- Co(CO)2(NO) + SiH2Cl2 → CoH(SiHCl2)(CO)2(NO) (gas phase, oxidative addition): PBE0-D3(BJ)//ωB97X-D3(BJ) (remark: the same calculation in ωB97M-V missed its lab check on activation energies; the saddle lies below the product; spin-contaminated; part of the path wasn't followed, so the barrier may be higher) transition-state enthalpy at 298 K (relative to the separated reactants, singlet path) -57.3 kJ/mol
- oxo-transfer reaction PtCl2(CO) + N2O → PtOCl2(CO) + N2 in the gas phase: r2SCAN-D4//ωB97X-D3(BJ) (remark: the same calculation in ωB97M-V missed its lab check on activation energies; strong spin-orbit coupling is left out) transition-state enthalpy at 298 K (relative to the separated reactants, triplet path, step 2 of 2) 152.9 kJ/mol
- the gas-phase ligand exchange Pt(acac)2 + Si2H6 → PtH(acac) + CH3C(O)CHC(CH3)OSiH2SiH3, acac: acetylacetonate: PBE0-D3(BJ)//ωB97X-D3(BJ) (remark: not checked against measurements) transition-state enthalpy at 298 K (relative to the separated reactants, singlet path, step 2 of 2) 38.7 kJ/mol
- the gas-phase reaction Hf(CH3O)3Cp + HOSiH2OSiH2OH → Hf(OSiH2OSiH2OH)(CH3O)3 + CpH, path: direct proton transfer from the second OH; second reactant: a molecular model of a pair of neighbouring silanols; surface modeled: silica: ωB97M-V//ωB97X-D3(BJ) (remark: not checked against measurements) transition-state enthalpy at 298 K (relative to the separated reactants, singlet path, step 2 of 2) -15.0 kJ/mol
- MoO2Cl2 + BCl3 → MoO(BCl2O)Cl3 (addition, gas phase): PBE0-D3(BJ)//ωB97X-D3(BJ) (remark: not checked against measurements; part of the path wasn't followed, so the barrier may be higher) transition-state enthalpy at 298 K (relative to the separated reactants, singlet path) -4.5 kJ/mol
- gas-phase reaction Al(CH3CH(CH3)O)(CH3)2 + Si(OH)3(Si(OH)3) → Al(Si(OH)3)(CH3)2 + Si(OH)3(OCH(CH3)2), second reactant: a molecular model of an oxygen vacancy, which is an Si-Si bond; surface modeled: silica: ωB97M-V//ωB97X-D3(BJ) (remark: not checked against measurements; another of the model's groups binds in the highest saddle, which may lie too low) transition-state enthalpy at 298 K (relative to the separated reactants, singlet path, step 2 of 2) -39.5 kJ/mol
- RhH(CO)3 + HI → RhH2I(CO)3 (gas phase, oxidative addition): PW6B95-D3(BJ)//ωB97X-D3(BJ) (remark: the same calculation in ωB97M-V missed its lab check on activation energies; part of the path wasn't followed, so the barrier may be higher) transition-state enthalpy at 298 K (relative to the separated reactants, singlet path) -12.9 kJ/mol
- gas-phase oxidative addition WCp2 + SiH4 → WH(SiH3)Cp2: r2SCAN-D4//ωB97X-D3(BJ) (remark: the same calculation in ωB97M-V missed its lab check on activation energies; part of the path wasn't followed, so the barrier may be higher; strong spin-orbit coupling is left out) transition-state enthalpy at 298 K (relative to the separated reactants, triplet path) 33.8 kJ/mol
- exchange reaction Rh(CH2CHCH2)(CO)2(g) + AlH3(g) → RhH(CO)2(g) + AlH2(CH2CHCH2)(g): CCSD(T)//ωB97X-D3(BJ) (remark: not checked against measurements; its basis overbinds saddles with such heavy atoms, so the barrier is probably too low) transition-state enthalpy at 298 K (relative to the separated reactants, singlet path, step 1 of 2) -71.4 kJ/mol
- the gas-phase silylation WOF4 + Si2H6 → WO(SiH3)F3 + SiH3F: CCSD(T)//ωB97X-D3(BJ) (remark: not checked against measurements; DFT didn't confirm the whole path; part of the path wasn't followed, so the barrier may be higher; its basis overbinds saddles with such heavy atoms, so the barrier is probably too low) transition-state enthalpy at 298 K (relative to the separated reactants, singlet path) 141.3 kJ/mol
- the gas-phase ligand exchange Cu(acac)2 + AlH(CH3)2 → CuH(acac) + Al(acac)(CH3)2, acac: acetylacetonate: PW6B95-D3(BJ)//ωB97X-D3(BJ) (remark: not checked against measurements) transition-state enthalpy at 298 K (relative to the separated reactants, doublet path, step 1 of 2) -104.9 kJ/mol
- exchange reaction RhCl(PF3)2(g) + Al(CH3)3(g) → Rh(CH3)(PF3)2(g) + Al(CH3)2Cl(g): PBE0-D3(BJ)//ωB97X-D3(BJ) (remark: not checked against measurements) transition-state enthalpy at 298 K (relative to the separated reactants, singlet path, step 1 of 2) -138.4 kJ/mol
- the gas-phase ligand exchange SiCl4 + AlH3 → SiHCl3 + AlH2Cl: CCSD(T)//ωB97X-D3(BJ) (remark: not checked against measurements) transition-state enthalpy at 298 K (relative to the separated reactants, singlet path, step 2 of 2) 11.6 kJ/mol
- protonolysis reaction TaCl5(g) + N2H4(g) → Ta(NH2NH)Cl4(g) + HCl(g): r2SCAN-D4//ωB97X-D3(BJ) (remark: the same calculation in ωB97M-V missed its lab check on activation energies) transition-state enthalpy at 298 K (relative to the separated reactants, singlet path, step 1 of 2) -15.5 kJ/mol
- gas-phase silylation Rh(C2H4)2Cp + SiH4 → Rh(C2H4)2(SiH3) + CpH: r2SCAN-D4//ωB97X-D3(BJ) (remark: not checked against measurements; a lower saddle may exist) transition-state enthalpy at 298 K (relative to the separated reactants, singlet path, step 2 of 2) 88.7 kJ/mol
- the gas-phase silylation Ru(EtCp)2 + SiH4 → Ru(EtCp)(SiH3) + EtCpH, EtCpH: 1-ethylcyclopentadiene: ωB97M-V//ωB97X-D3(BJ) (remark: not checked against measurements) transition-state enthalpy at 298 K (relative to the separated reactants, singlet path, step 2 of 2) 151.2 kJ/mol
- the gas-phase silylation Rh(CH2CHCH2)(CO)2 + SiH4 → Rh(SiH3)(CO)2 + CH3CHCH2: PBE0-D3(BJ)//ωB97X-D3(BJ) (remark: not checked against measurements) transition-state enthalpy at 298 K (relative to the separated reactants, singlet path, step 1 of 2) 19.2 kJ/mol
- the gas-phase ligand exchange Ti(N(CH3)2)4 + BH3 → TiH(N(CH3)2)3 + BH2N(CH3)2: ωB97M-V//ωB97X-D3(BJ) (remark: not checked against measurements) transition-state enthalpy at 298 K (relative to the separated reactants, singlet path, step 2 of 2) -81.0 kJ/mol
- gas-phase oxidative addition Rh(EtCp) + SiH2Cl2 → Rh(SiH2Cl)(EtCp)Cl: PBE0-D3(BJ)//ωB97X-D3(BJ) (remark: the same calculation in ωB97M-V missed its lab check on activation energies) transition-state enthalpy at 298 K (relative to the separated reactants, singlet path, step 2 of 2) -135.4 kJ/mol
- the gas-phase ligand exchange WH2Cp2 + AlCl3 → WH2CpCl + AlCpCl2: r2SCAN-D4//ωB97X-D3(BJ) (remark: not checked against measurements; DFT didn't confirm the whole path) transition-state enthalpy at 298 K (relative to the separated reactants, singlet path, step 1 of 2) 36.0 kJ/mol
- gas-phase silylation Pt(acac)2 + SiH4 → Pt(SiH3)(acac) + Hacac, Hacac: acetylacetone (enol), acac: acetylacetonate: PW6B95-D3(BJ)//ωB97X-D3(BJ) (remark: not checked against measurements; a far lower saddle may exist) transition-state enthalpy at 298 K (relative to the separated reactants, singlet path, step 1 of 2) 110.7 kJ/mol
- WOF4 + BH3 → WH(BH2O)F4 (addition, gas phase): CCSD(T)//ωB97X-D3(BJ) (remark: not checked against measurements; its basis overbinds saddles with such heavy atoms, so the barrier is probably too low) transition-state enthalpy at 298 K (relative to the separated reactants, singlet path, step 2 of 2) 12.3 kJ/mol
- protonolysis reaction Rh(CH2CHCH2)(CO)2(g) + HI(g) → RhI(CO)2(g) + CH3CHCH2(g): PBE0-D3(BJ)//ωB97X-D3(BJ) (remark: the same calculation in ωB97M-V missed its lab check on activation energies) transition-state enthalpy at 298 K (relative to the separated reactants, singlet path, step 2 of 2) 15.0 kJ/mol
- gas-phase ligand exchange Rh(acac)(cod) + AlH3 → RhH(cod) + AlH2(acac), acac: acetylacetonate, cod: 1,5-cyclooctadiene: PW6B95-D3(BJ)//ωB97X-D3(BJ) (remark: not checked against measurements; a lower saddle may exist) transition-state enthalpy at 298 K (relative to the separated reactants, singlet path, step 2 of 2) -132.7 kJ/mol
- Co(CH2CHCH2)(CO)2 + SiH4 → CoH(CH2CHCH2)(SiH3)(CO)2 (gas phase, oxidative addition): r2SCAN-D4//ωB97X-D3(BJ) (remark: the same calculation in ωB97M-V missed its lab check on activation energies; part of the path wasn't followed, so the barrier may be higher) transition-state enthalpy at 298 K (relative to the separated reactants, singlet path) -28.5 kJ/mol
- gas-phase ligand exchange SiHCl3 + Al(N(CH3)2)3 → SiCl3N(CH3)2 + AlH(N(CH3)2)2: r2SCAN-D4//ωB97X-D3(BJ) (remark: not checked against measurements; part of the path wasn't followed, so the barrier may be higher; a far lower saddle may exist) transition-state enthalpy at 298 K (relative to the separated reactants, singlet path) 10.9 kJ/mol
- MoOF4 + BH3 → MoH(BH2O)F4 (addition, gas phase): PW6B95-D3(BJ)//ωB97X-D3(BJ) (remark: not checked against measurements) transition-state enthalpy at 298 K (relative to the separated reactants, singlet path, step 1 of 2) 3.7 kJ/mol
- gas-phase silylation Rh(hfac)(CO)2 + Si2H6 → Rh(SiH3)(CO)2 + SiH3OC(CF3)(CHC(CF3)(O)), hfac: hexafluoroacetylacetonate: ωB97M-V//ωB97X-D3(BJ) (remark: not checked against measurements) transition-state enthalpy at 298 K (relative to the separated reactants, singlet path, step 2 of 2) 76.3 kJ/mol
- RhH(CO)3 + H2 → RhH3(CO)3 (gas phase, oxidative addition): CCSD(T)//ωB97X-D3(BJ) (remark: the same calculation in ωB97M-V missed its lab check on activation energies; a lower saddle may exist; its basis overbinds saddles with such heavy atoms, so the barrier is probably too low) transition-state enthalpy at 298 K (relative to the separated reactants, singlet path, step 2 of 2) 1.4 kJ/mol
- the gas-phase oxidative addition PtCl2(CO) + SiH4 → PtH(SiH3)Cl2(CO): CCSD(T)//ωB97X-D3(BJ) (remark: the same calculation in ωB97M-V missed its lab check on activation energies; part of the path wasn't followed, so the barrier may be higher; its basis overbinds saddles with such heavy atoms, so the barrier is probably too low) transition-state enthalpy at 298 K (relative to the separated reactants, singlet path, step 2 of 2) -100.8 kJ/mol
- gas-phase silylation Pt(CH3)2(cod) + SiH4 → Pt(SiH3)(CH3)(cod) + CH4, cod: 1,5-cyclooctadiene: r2SCAN-D4//ωB97X-D3(BJ) (remark: not checked against measurements) transition-state enthalpy at 298 K (relative to the separated reactants, singlet path, step 1 of 2) 56.7 kJ/mol
- the gas-phase addition MoO2Br2 + NH3 → Mo(NH2O)(OH)Br2: PBE0-D3(BJ)//ωB97X-D3(BJ) (remark: not checked against measurements; part of the path wasn't followed, so the barrier may be higher) transition-state enthalpy at 298 K (relative to the separated reactants, triplet path, step 2 of 2) 266.8 kJ/mol